Simulation summary

r2SCAN run on WRe₃N (P6₃mc) finished: net magnetization = 0.00 Bohr magnetons per atom
PBE run on LiVCl₃ (Cmcm) finished: net magnetization = 0.00 Bohr magnetons per atom
r2SCAN run on Sr₂ZrO₄ (Cmce) finished: net magnetization = 0.00 Bohr magnetons per atom
PBE run on Li₄Y₃Mg₂Si₅ (Immm) finished: net magnetization = 0.00 Bohr magnetons per atom
HSE06 run on ScAs (F-43m) finished: net magnetization = 0.00 Bohr magnetons per atom
r2SCAN run on LaAuGe (P6₃mc) finished: net magnetization = 0.00 Bohr magnetons per atom
r2SCAN+D4 run on LuBiCl₆ (P2₁/m) finished: net magnetization = 0.00 Bohr magnetons per atom
r2SCAN run on BaAuIn (P6₃/mmc) finished: net magnetization = 0.00 Bohr magnetons per atom
r2SCAN run on Tl4SnSe2S2 (P-1) finished: net magnetization = 0.00 Bohr magnetons per atom
r2SCAN+D4 run on Hg₃F₂ (I4/mmm) finished: net magnetization = 0.00 Bohr magnetons per atom
r2SCAN+D4 run on Bi₆O₇Se₂ (C2) finished: net magnetization = 0.00 Bohr magnetons per atom
r2SCAN run on Cs₃RbI₄ (Im3̄m) finished: net magnetization = 0.00 Bohr magnetons per atom